crystal; symmetry; theory; elastic constant (C11) [GPa]; elastic constant (C12) [GPa]; elastic constant (C13) [GPa]; elastic constant (C33) [GPa]; elastic constant (C44) [GPa]; elastic constant (C66) [GPa]
intermetallic Mg2PdPt9; No. 123; r2SCAN; 299; 184; 180; 306; 101; 111
LaAgAl5; P4/mmm; r2SCAN; 145; 15.6; 43.3; 144; 36.1; 41.7